Within r2SCAN+rVV10//rev-vdW-DF2, SiH3SiHSiH3 adsorbed on a silicon-terminated NbSi2(10-12) slab precovered with 16.3 fluorine atoms per nm² (periodic surface cell of 1.53 square nanometres) (remark: the same calculation in rev-vdW-DF2 missed its lab check on clean surfaces; the surface itself rearranges; the layer rearranges into a lower form than its reference; the layer has a lower arrangement that the search missed; may include a further rebuilding of the surface) is found to have a formation energy (against SiH4(g) and H2(g)) of -0.25 eV.